formula  space group  method  net magnetic moment μ [μB/atom]
tetragonal B1 Co6 Pd2  P4/mmm  r²SCAN  1.28